{"formula": "Ti6Bi2N", "sg": "P-3m1", "xc": "PET-OMAD-S (machine-learned potential)", "lowest zone-center optical phonon frequency (negative if imaginary) [cm⁻¹]": 83.14}